Computed values

amorphous SiO2 with 4.1 OH per nm², bis(acetylacetonato)dicarbonylruthenium adsorbed on a full inhibitor layer of (dimethylamino)trimethylsilane (bound by SiMe3(NMe2) + H* → SiC3H9* + C2H7N; 2.8 per nm²), less one molecule per cell,, 1.45 nm² cell, gas at 10 Pa | transition-state theory on rev-vdW-DF2//r²SCAN+rVV10 (remark: not checked against measurements; crowded by its periodic images; one patch of a glass that a learned potential made; the slab has a lower form; with estimated vibrations) | common logarithm of the fraction of sites occupied by the intact molecule at equilibrium at 250 °C, disregarding reactions -9.7